## GaAlPAs (space group R3m), -2% uniaxial strain along [0001]
HSE06 results
lowest q = 0 optical phonon frequency ν_opt (minus sign if imaginary): 77.23 cm^-1

## HfCrSi2C4 (space group P3m1)
MACE-MPA-0 (machine-learned potential) results
lowest q = 0 optical phonon frequency ν_opt (minus sign if imaginary): 55.82 cm^-1

## Sr4SbBiO (space group I4mm)
SevenNet-0 (machine-learned potential) results
lowest q = 0 optical phonon frequency ν_opt (minus sign if imaginary): 36.30 cm^-1

## ordered CdS0.6Te0.4 (space group I-4m2), -1.5% [001] uniaxial strain
HSE06 results
lowest q = 0 optical phonon frequency ν_opt (minus sign if imaginary): 30.98 cm^-1

## La6Ga2NO (space group Fm-3m)
PET-OMAD-S (machine-learned potential) results
lowest q = 0 optical phonon frequency ν_opt (minus sign if imaginary): -36.53 cm^-1

## K2Al2P2S (space group C2/m)
PET-OMat-S (machine-learned potential) results
lowest q = 0 optical phonon frequency ν_opt (minus sign if imaginary): 50.11 cm^-1
average κL at 300 K: 1.691 W/mK
mean phonon thermal conductivity κph at 300 K, excluding phonon-isotope scattering: 1.693 W/mK

## cubic cerium(IV) oxide, (001) plane strained biaxially by -1%
r²SCAN results
lowest q = 0 optical phonon frequency ν_opt (minus sign if imaginary): 281.8 cm^-1
average κL at 300 K: 16.79 W/mK
κL perpendicular to c at 300 K: 16.83 W/mK
c-axis component of the lattice thermal conductivity tensor at 300 K: 16.70 W/mK
mean phonon thermal conductivity κph at 300 K, excluding phonon-isotope scattering: 16.82 W/mK
experiment: unstrained CeO2 (Fm-3m): thermal conductivity 12 W/(m K) (300 K, technical insulator ceramic, not fully dense), thermal conductivity 11.5 W/(m K) (ceramic, 311 K, not fully dense, bulk density 6.20 g/cm3, high vacuum apparatus), thermal conductivity 11.5 W/(m K) (ceramic, 310.9 K, bulk density 6.20 g/cm3)

## La3GaO (space group Pm-3m)
PET-OMAD-S (machine-learned potential) results
lowest q = 0 optical phonon frequency ν_opt (minus sign if imaginary): 43.66 cm^-1

## Mo5As2P3 (space group P-6m2)
PBEsol results
lowest q = 0 optical phonon frequency ν_opt (minus sign if imaginary): 88.65 cm^-1
phonon-limited in-plane resistivity ρab at 300 K: 13.97 μΩ·cm
e-ph resistivity at 300 K (I ∥ c): 10.74 μΩ·cm
dimensionless electron–phonon coupling λel-ph: 0.280
mean free path of electrons at 300 K: 9.162 nm

## Hf2ScN (space group P63/mmc), -2.4% uniaxial strain along [11-20]
PET-OMAD-S (machine-learned potential) results
lowest q = 0 optical phonon frequency ν_opt (minus sign if imaginary): 34.67 cm^-1

## LiLu2TaO6 (space group P21/c)
MACE-MPA-0 (machine-learned potential) results
lowest q = 0 optical phonon frequency ν_opt (minus sign if imaginary): 49.35 cm^-1

## As2S2Se (space group R-3m)
HSE06+D3 results
lowest q = 0 optical phonon frequency ν_opt (minus sign if imaginary): -94.18 cm^-1

## TiCu2 (space group P6/mmm)
EAM (force field) results
lowest q = 0 optical phonon frequency ν_opt (minus sign if imaginary): -53.69 cm^-1

## CsPbCO3F (space group P-6m2), (0001) plane strained biaxially by +0.5%
PBEsol+SOC results
lowest q = 0 optical phonon frequency ν_opt (minus sign if imaginary): -74.81 cm^-1

## La4Mg3Ga (space group R-3m)
r²SCAN results
lowest q = 0 optical phonon frequency ν_opt (minus sign if imaginary): 61.31 cm^-1

## vanadium monoselenide (space group P63/mmc), -2% [0001] uniaxial strain
MACE-MPA-0 (machine-learned potential) results
remark: not the ground state
lowest q = 0 optical phonon frequency ν_opt (minus sign if imaginary): 156.9 cm^-1

## MnRuPdAl (space group F-43m)
PBEsol results
remark: not the ground state
lowest q = 0 optical phonon frequency ν_opt (minus sign if imaginary): 188.1 cm^-1

## VSi2 (space group Cmcm)
PBEsol results
lowest q = 0 optical phonon frequency ν_opt (minus sign if imaginary): 153.9 cm^-1

## HfNiTi2Si4 (space group Pm)
PET-OMat-S (machine-learned potential) results
lowest q = 0 optical phonon frequency ν_opt (minus sign if imaginary): 93.53 cm^-1

## ordered K0.5Na0.5AgC2N2 (space group P2/m), 4 GPa
r²SCAN results
lowest q = 0 optical phonon frequency ν_opt (minus sign if imaginary): 29.79 cm^-1

## YSc3In2N6 (space group P3m1), (10-10) plane strained biaxially by +3%
r²SCAN results
lowest q = 0 optical phonon frequency ν_opt (minus sign if imaginary): 62.56 cm^-1

## Cu3Ag (space group Cmmm)
PBEsol results
lowest q = 0 optical phonon frequency ν_opt (minus sign if imaginary): 74.17 cm^-1

## rock-salt hafnium monocarbide, (111) plane strained biaxially by +3%
PET-OMAD-S (machine-learned potential) results
lowest q = 0 optical phonon frequency ν_opt (minus sign if imaginary): 360.2 cm^-1

## HfPt2Ag (space group I4/mmm)
PBEsol results
lowest q = 0 optical phonon frequency ν_opt (minus sign if imaginary): 119.3 cm^-1
phonon-limited in-plane resistivity ρab at 300 K: 11.47 μΩ·cm
e-ph resistivity at 300 K (I ∥ c): 5.022 μΩ·cm
dimensionless electron–phonon coupling λel-ph: 0.152
mean free path of electrons at 300 K: 19.30 nm